Computed values

1. scandium niobium boride (ScNbB₄) (P6/mmm): PET-OMAD-S (machine-learned potential) B0 215 GPa
2. Mg4GeSiO8 (P3m1): PBEsol B0 118 GPa
3. magnesium mercury zinc telluride (MgHgZnTe₃) (Imm2): PET-OMAD-S (machine-learned potential) B0 41 GPa
4. LaSc2S4I (P4/mmm), on the lattice of LaSc2S4Br: r²SCAN B0 63 GPa
5. titanium zirconium niobium nitride (TiZr₂NbN₄) (Cmmm): PET-MAD-S 1.6 (machine-learned potential) B0 233 GPa
6. Ge₂BiInS₅ (P3m1): r2SCAN+rVV10 B0 39 GPa
7. FePt3Pd2 (Pmmm): EAM (force field) B0 257 GPa
8. Mg₃CdSe₂Te₂ (Pmmm): PET-OMat-S (machine-learned potential) B0 50 GPa
9. MgCd₂PAs (P3m1): PET-MAD-S 1.6 (machine-learned potential) B0 62 GPa
10. In2O3 (P-3m1): PBEsol B0 144 GPa [experiment: In2O3 (cubic, Ia-3): bulk modulus = 194.24 GPa]
11. elemental selenium (Pmma): PBE+D3(BJ) (remark: doubtful: it relaxed to a cell whose proportions differ from the given one's by over 8%) B0 60 GPa [experiment: Se (phase not stated): bulk modulus = 9.1 GPa (measurement temperature between 1 and 300 K)]
12. indium gallium aluminum nitride (InGaAlN₃) (P3m1): PBEsol B0 169 GPa